DFT results

Formula, Symmetry, Case, Theory, Result, experiment
2H-NbSe2, -, -, LDA (VWN), calculated band gap Eg 0.00 eV, "band gap 0 eV (2H, a metal, no gap)"
Nb6AlIr, Pm-3, -, GGA-PBEsol, calculated band gap Eg 0.00 eV, -
alpha-NaS, P-62m, "(10-10) surface, 4.4 Å film", GGA-PBEsol, IP 3.41 eV, -
GeSi2N4, Cc, "neutral antisite N on the Ge sublattice (N_Ge), 28-atom supercell", SCAN, net spin magnetization integrated over the cell 1 Bohr magnetons; max. atomic spin moment ms 0.329 Bohr magnetons, -